First-principles data

[PBEsol] TiSiN2O in Cc: cell volume per atom = 14.1 A^3/atom
[PET-OMAD-S (machine-learned potential)] Si₇C₄Ge₃ in #8, -1.5% uniaxial strain along [001]: cell volume per atom = 13.9 A^3/atom
[MACE-MPA-0 (machine-learned potential)] Sn₄Ge₃Si₃ in #44: cell volume per atom = 26.8 A^3/atom
[LDA] LiSnN in #186: cell volume per atom = 14.7 A^3/atom